Computed values

hexagonal Zr₅BSn₃ (P6₃/mcm) | r2SCAN meta-GGA | electronic DOS in a window of about ±0.4 eV centered on the Fermi energy 0.580 states/eV per atom
Ca2Ir4ZnP3 (P-4m2), neutral P vacancy (5-fold site), 30-atom cell | DFT (PBEsol) | electronic DOS in a window of about ±0.4 eV centered on the Fermi energy 0.348 states/eV per atom
trigonal Ca₃Ag₂Zn₂P₄ (P-3m1) | vdW-DF-cx | electronic DOS in a window of about ±0.4 eV centered on the Fermi energy 0.100 states/eV per atom
SnSb₃Te₆, freestanding sheet | vdW-DF-cx (remark: doubtful) | electronic DOS in a window of about ±0.4 eV centered on the Fermi energy 0.372 states/eV per atom
rhombohedral Ni₂CuAl₅ (R3m), neutral vacancy on the Al sublattice (site 2 of 5), calculated in a cell of 32 atoms | HSE06 hybrid DFT | electronic DOS in a window of about ±0.4 eV centered on the Fermi energy 0.338 states/eV per atom
1T-silicon ditelluride, Se incorporated on the Si sublattice, doped with 11.1% selenium | mTASK | electronic DOS in a window of about ±0.4 eV centered on the Fermi energy 0.206 states/eV per atom
orthorhombic Ta₅Cr (Cmmm), neutral vacancy on the Ta sublattice (site 1 of 3), calculated in a cell of 24 atoms | DFT (PBEsol) | electronic DOS in a window of about ±0.4 eV centered on the Fermi energy 1.236 states/eV per atom
hexagonal NbAu₂ (P6/mmm), W incorporated on the Nb sublattice, 1 of 9 replaced | r2SCAN meta-GGA | electronic DOS in a window of about ±0.4 eV centered on the Fermi energy 0.404 states/eV per atom
orthorhombic Fe₅Pt₄Ni₇ (Pmmm) | DFT-LDA | electronic DOS in a window of about ±0.4 eV centered on the Fermi energy 1.033 states/eV per atom | spin polarisation near the Fermi level -45.46 % | largest local magnetic moment (spin contribution) 2.922 μ_B
hexagonal Mg₃Y₃CuZnAl (P-6) | DFT (PBEsol) | electronic DOS in a window of about ±0.4 eV centered on the Fermi energy 0.768 states/eV per atom
tetragonal Ni₃AgCu₂Sn₂ (P-4m2), Pt incorporated on the Ag sublattice, 1 of 4 replaced | r2SCAN meta-GGA | electronic DOS in a window of about ±0.4 eV centered on the Fermi energy 0.486 states/eV per atom
hexagonal Ti₂V₂AlN₃ (P6₃/mmc), S incorporated on the N sublattice (next to 6 Ti), doped with 5.56% sulfur | HSEsol | electronic DOS in a window of about ±0.4 eV centered on the Fermi energy 0.368 states/eV per atom
orthorhombic ZnIr₂Pd₅ (Imma) | BEEF-vdW | electronic DOS in a window of about ±0.4 eV centered on the Fermi energy 1.182 states/eV per atom
CsCl-type YbIn | DFT (PBEsol) (remark: doubtful: the average over energy may be far from the value at the Fermi level itself, and can even change the other way) | electronic DOS in a window of about ±0.4 eV centered on the Fermi energy 5.258 states/eV per atom
BaCa3Pd (Pm-3m) | r²SCAN+SOC | electronic DOS in a window of about ±0.4 eV centered on the Fermi energy 0.848 states/eV per atom
La6InPb2 (P-62m) | r²SCAN+SOC | electronic DOS in a window of about ±0.4 eV centered on the Fermi energy 1.291 states/eV per atom
Au12AgZn3 (P4/mmm), neutral Zn-on-Au antisite (site 5 of 5), 32-atom cell | OFR2 | electronic DOS in a window of about ±0.4 eV centered on the Fermi energy 0.296 states/eV per atom
TaW3Mo2 (P4/mmm), Bi substituting for W (next to 4 Mo and 4 W), 1 in 12 | mBEEF | electronic DOS in a window of about ±0.4 eV centered on the Fermi energy 0.558 states/eV per atom
cubic ScZr₃O (Pm-3m), Ti incorporated on the Sc sublattice, 1 of 8 replaced | DFT (PBEsol) | electronic DOS in a window of about ±0.4 eV centered on the Fermi energy 0.941 states/eV per atom
tetragonal VRh (P4/mmm), Zr incorporated on the vanadium sublattice, 1 of 16 replaced | DFT (PBEsol) | electronic DOS in a window of about ±0.4 eV centered on the Fermi energy 1.060 states/eV per atom
trigonal Ti₆AuAs₂ (P31m), neutral vacancy on the As sublattice, calculated in a cell of 27 atoms | mBEEF | electronic DOS in a window of about ±0.4 eV centered on the Fermi energy 0.971 states/eV per atom
NbNi2Sn (Fm-3m), neutral Sn-on-Nb antisite, 32-atom cell | OFR2 (remark: doubtful) | electronic DOS in a window of about ±0.4 eV centered on the Fermi energy 0.609 states/eV per atom
D019 Ni₃In, Bi incorporated on the Ni sublattice, 1 of 18 replaced | DFT (PBEsol) (remark: doubtful: the average over energy may be far from the value at the Fermi level itself, and can even change the other way) | electronic DOS in a window of about ±0.4 eV centered on the Fermi energy 0.946 states/eV per atom
monoclinic Ru₆Pt (C2/m), neutral H interstitial defect, calculated in a cell of 35 atoms | DFT (PBEsol) | electronic DOS in a window of about ±0.4 eV centered on the Fermi energy 0.969 states/eV per atom
orthorhombic Ti₂NbB₄ (Immm), neutral vacancy on the B sublattice (3-fold site), calculated in a cell of 35 atoms | HSE06 hybrid DFT | electronic DOS in a window of about ±0.4 eV centered on the Fermi energy 0.243 states/eV per atom
Sr3CaAl8 (Cm), neutral Al vacancy (site 2 of 4), 36-atom cell | rev-vdW-DF2 | electronic DOS in a window of about ±0.4 eV centered on the Fermi energy 0.501 states/eV per atom
monoclinic In₂B₄SbAs₅ (Cm) | r2SCAN meta-GGA | electronic DOS in a window of about ±0.4 eV centered on the Fermi energy 0.244 states/eV per atom
tetragonal NiAu₃ (P4/mmm), neutral vacancy on the Au sublattice (12-fold site), calculated in a cell of 32 atoms | DFT (PBEsol) (remark: doubtful: the average over energy may be far from the value at the Fermi level itself, and can even change the other way) | electronic DOS in a window of about ±0.4 eV centered on the Fermi energy 1.044 states/eV per atom
trigonal NbW₃S₇Te (P3m1), neutral interstitial Nb, calculated in a cell of 36 atoms | HSE06+D3(BJ) | electronic DOS in a window of about ±0.4 eV centered on the Fermi energy 0.253 states/eV per atom
tetragonal VTa₂NbC₄ (I-4m2), neutral vacancy on the C sublattice (next to 1 Nb, 3 Ta and 2 V), calculated in a cell of 32 atoms | DFT (PBEsol) | electronic DOS in a window of about ±0.4 eV centered on the Fermi energy 0.437 states/eV per atom
trigonal TiNb₃S₈ (P-3m1) | HSE06+D3(BJ) | electronic DOS in a window of about ±0.4 eV centered on the Fermi energy 0.338 states/eV per atom
tetragonal ScFeAl₅ (P4/mmm), Mo incorporated on the Fe sublattice, 1 of 4 replaced | HSE06 hybrid DFT | electronic DOS in a window of about ±0.4 eV centered on the Fermi energy 0.313 states/eV per atom